At the HSE06 hybrid DFT level, ZrY2O5 (space group No. 63) shows a theoretical energy gap of 5.85 eV.

At the HSE06 hybrid DFT level, Ba3Sb2 (space group Fddd) shows a theoretical energy gap of 0.95 eV.

According to HSE06 hybrid DFT, pyrite-type SnN2 has a theoretical energy gap of 2.35 eV.

At the HSE06 hybrid DFT level, BiSr5S2F9 (space group No. 99) shows a theoretical energy gap of 1.25 eV.

According to HSE06 hybrid DFT, MgCu2GeTe4 (space group No. 121) has a theoretical energy gap of 0.98 eV.

According to r2SCAN meta-GGA, Nb3SnNa2O9 (space group No. 158) has a theoretical energy gap of 0.00 eV.

At the HSEsol level, GaAuS2 (space group No. 72) shows a theoretical energy gap of 1.54 eV.

At the r2SCAN meta-GGA level, Ba2Ca2Zn3As3F5 (space group P4/nmm) shows a theoretical energy gap of 0.38 eV.

According to r2SCAN meta-GGA, Bi3LuO6 (space group No. 159) has a theoretical energy gap of 2.00 eV.

At the HSE06 hybrid DFT level, Sr3PbS4 (space group Pm-3m) shows a theoretical energy gap of 1.91 eV.

According to HSE06 hybrid DFT, Tb2OBr3 (space group No. 12) (remark: 4f levels left out) has a theoretical energy gap of 1.48 eV.

At the HSE06+D3 level, SnCaS3 (space group No. 62) shows a theoretical energy gap of 1.51 eV. Experiment gives SnCaS3 (orthorhombic, Pnma) a band gap of 1.72 eV (film).

According to r2SCAN meta-GGA, Pd2Mn (space group No. 71) has a theoretical energy gap of 0.00 eV.

At the DD-r2SCANH with spin-orbit coupling level, Bi(IO3)(SO4) (space group P21/c) shows a theoretical energy gap of 5.11 eV.

At the HSE06 hybrid DFT level, AlGaMgO4 (space group No. 91) shows a theoretical energy gap of 5.60 eV.

At the HSE06 hybrid DFT level, Sn5P12S5 (space group No. 6) shows a theoretical energy gap of 0.89 eV.

According to HSE06 hybrid DFT, LuCuZnAs2 (space group P2/m) has a theoretical energy gap of 0.26 eV.

At the r2SCAN+U level, CaFeF5 (space group C2/c) shows a theoretical energy gap of 3.65 eV.

At the HSE06+D3 level, AlSiS3 (space group P-1) shows a theoretical energy gap of 3.47 eV.

At the an optimally tuned hybrid with spin-orbit coupling level, ordered In0.5Al0.5F2 (space group No. 62) shows a theoretical energy gap of 4.11 eV.

At the HSE06+D3 level, SnAs2Te4 (space group No. 166) shows a theoretical energy gap of 0.27 eV.

At the HSE06+D3 level, BiLiCs2 (space group No. 194) shows a theoretical energy gap of 1.01 eV.

According to r2SCAN meta-GGA, rock-salt MnS has a theoretical energy gap of 1.70 eV.

According to HSE06 hybrid DFT, PdSi3P4 (space group I-42m) has a theoretical energy gap of 0.91 eV.

According to HSE06 hybrid DFT, ZnCdMg2Te4 (space group No. 8) has a theoretical energy gap of 2.25 eV.

According to HSE06 hybrid DFT, MgSi2C2 (space group No. 166) has a theoretical energy gap of 0.88 eV.

At the HSE06 hybrid DFT level, GeRe2O6 (space group P42/mnm) shows a theoretical energy gap of 2.31 eV.

At the HSE06 hybrid DFT level, Sc2PdBa3O7 (space group No. 123) shows a theoretical energy gap of 0.26 eV.

According to HSE06 hybrid DFT, BeCdGe2As4 (space group I-4) has a theoretical energy gap of 1.01 eV.

According to r2SCAN+U, Pt2NiCdO6 (space group No. 65) has a theoretical energy gap of 0.61 eV.

According to r2SCAN meta-GGA, Ru2NbTi (space group No. 166) has a theoretical energy gap of 0.00 eV.

According to DD-r2SCANH, MgCN2 (space group No. 166) has a theoretical energy gap of 6.60 eV.